ωB97M-V//PBE0-D3(BJ) in PySCF gives the gas-phase reaction GaMe2Br → GaMe2 + Br (remark: not checked against measurements) a ΔH_diss(298 K) of the bond of 398.8 kJ/mol. PBEsol ΔSCF on r²SCAN+rVV10 geometries predicts that a C atom (in C13H17HfO; bonded to 3 H and C; 6.1 Å above the adsorbate-free surface's top heavy atom) of the adsorbed product of the step Si-H* + Hf(MeCp)2Me(OMe) → Si-Hf(MeCp)2(OMe)* + CH4 on Si(100)-(2×1), with one H on each dimer atom (coverage 0.85 per nm²) (remark: its lab check passed, but had no case like this; the product may have lower forms) has a C 1s binding energy (referenced to the vacuum level of the adsorbate-free surface, calibrated to one measured line) of 290.64 eV. DD-PBE0 on HSE06 geometries gives Ga on Sn's site in rutile SnO2 (space group P42/mnm) (charge +1, spin 1, about C2v symmetry, nucleus: O with 2 Sn at 2.19 Å and 1 Ga at 2.21 Å, with the most spin, mean of 2 alike) an isotropic ¹⁷O hyperfine constant A_iso of -25.8 MHz, a uniaxial hyperfine constant b of the oxygen-17 nucleus (A∥ = a + 2b) of -66.3 MHz, a ¹⁷O nuclear quadrupole coupling e²Qq/h of -13.5 MHz and a spin-up minus spin-down electron count in the atom's Voronoi cell of 0.907 electrons. LAK with a full core hole on r²SCAN geometries gives an O atom (neighbours Ga at 1.84 Å (which has 4 O), In at 2.10 Å (5 O), In at 2.17 Å (5 O)) in non-crystalline In–Ga–Zn oxide with [In]:[Ga]:[Zn] = 2:1:1 (defect-free quenched configuration #1, spectral broadening 1 eV, measured ZnO peak used as the energy calibration standard) (remark: such values missed their lab check; a learned potential made the glass) an O K-edge XANES onset energy at σ = 0.25 Mb of 531.91 eV, an O K-edge XAS centroid (528–548 eV) of 538.32 eV, an E_peak (O K-edge XAS, peak 1 of 2) of 533.7 eV and an energy position of oxygen K-edge XANES peak 2 of 2 of 539.7 eV. harmonic transition-state theory on RPBE//rev-vdW-DF2 gives the reaction Ti(CH3CH(CH3)O)(NH2)* → Ti(NH2)* + CH3CH(CH3)O* on N/Ti-terminated TiN(100) (remark: the saddle has no imaginary mode on a rigid slab) a log10 of the rate constant of the forward reaction in s⁻¹ at 200 °C of -11.8, a log10 of the rate constant of the forward reaction in s⁻¹ at 300 °C of -7.6, a log10 of the rate constant of the forward reaction in s⁻¹ at 400 °C of -4.6 and a log10 kb (s⁻¹ per site, unit coverages) at 300 °C of 6.0. ωB97M-V/SMD//B3LYP-D4 gives the aqueous cleavage of the Al-N bond of [Al(OH)3-NH2]⁻ (a cluster model of AlN in an alkali) by acid hydrolysis with H3O⁺ (hydrolytic pathway, 1 M etchant, 3 added explicit waters) (remark: this method missed its lab check; includes the metal's uptake of water; the metal may hold too few waters) an electronic energy of the reactant complex relative to the isolated reactants of -191.1 kJ/mol, an electronic activation energy ΔE‡ for breaking the Al–N bond, referenced to infinitely separated reactants of -145.7 kJ/mol and an electronic energy of the post-reaction complex with respect to the separated reactants of -196.3 kJ/mol. r2SCAN predicts that the Σ5 (001) twist grain boundary in CsCl-type RhAl (remark: not checked against measurements) has an EGB of 1.664 J/m^2 and an excess volume divided by interface area, δV of 0.51 Å. transition-state theory on rev-vdW-DF2//r²SCAN+rVV10 predicts that the reaction [CH3O3S]* + Ru(tmm)(CO)3 → [CH3O3S]Ru(tmm)(CO)2* + CO (Ru(tmm)(CO)3 = tricarbonyl(trimethylenemethane)ruthenium) at a full inhibitor layer of methanesulfonic acid (bound by MeSO3H + NH2* → CH3SO3* + NH3; 3.4 per nm²) on amorphous Si3N4 film surface with NH2 and NH site densities of 4.3 and 4.3 nm⁻², respectively (cell footprint 1.16 nm², gas pressure set to 10 Pa) (remark: not checked against measurements; an unconfirmed saddle; its edge-sharing tetrahedra may be unusually reactive; one patch of a glass that a learned potential made; the slab has a lower form; with estimated vibrations) has a log10 of the site-normalised net rate (s⁻¹) at 150 °C, parallel reactions not considered of -17.1, a log10 of the site-normalised net rate (s⁻¹) at 250 °C, parallel reactions not considered of -13.9 and a log10 of the site-normalised net rate (s⁻¹) at 350 °C, parallel reactions not considered of -11.6. harmonic transition-state theory on r²SCAN+rVV10//rev-vdW-DF2 gives SiH3Cl(a) → SiH2Cl(a) + H(a) on Si-terminated C54-TiSi2(111) with 8.8 atoms/nm² of predeposited Si (A = 1.36 nm²) (remark: the same calculation in rev-vdW-DF2 missed its lab check on clean surfaces' barriers) a log10 of the rate constant of the forward reaction in s⁻¹ at 200 °C of 2.6, a log10 of the rate constant of the forward reaction in s⁻¹ at 300 °C of 4.2, a log10 of the rate constant of the forward reaction in s⁻¹ at 400 °C of 5.2, a log10 kb (s⁻¹ per site, unit coverages) at 300 °C of -1.1 and a log10 of the reactive sticking coefficient at 300 °C of -8.3. rev-vdW-DF2//r²SCAN+rVV10 gives the reaction [C5H13O2Si]* + HfCl4 → Cl* + [C5H13O2Si]HfCl3* at a full inhibitor layer of trimethoxy(propyl)silane (bound by Si(nPr)(OMe)3 + H* → SiC5H13O2* + CH4O; 2.3 per nm²), less one molecule per cell, on hydroxylated ZrO2(-111) in the monoclinic phase, with 4.5 bridging OH/nm² (supercell area of 1.33 nm²) (remark: not checked against measurements) an ETS − E(separated reactants) of 0.38 eV and an activation energy from the adsorbed state of 3.10 eV. r2SCAN gives an In atom (neighbours O at 2.06, 2.09, 2.20, 2.21, 2.28 and 2.29 Å; nearest metal Ga at 2.90 Å) in non-crystalline In–Ga–Zn oxide with [In]:[Ga]:[Zn] = 1:1:2 (pristine, quenched model 4) (remark: not checked against measurements; a learned potential made the glass) an initial-state indium 1s core-electron binding energy minus its mean value in the film without defects of -0.23 eV. r2SCAN gives an Al dopant on a Mo site in MoN (space group Pnma, no. 62) (element-rich limits at μi = μi(pure element) or where a vacancy formation energy reaches zero, other compounds neglected) (remark: not checked against measurements; the perfect host can distort, which makes this less sure) a heat of solution of bulk aluminum at the Mo-rich limit of -0.37 eV and a heat of solution of bulk aluminum at the N-rich limit of -1.40 eV.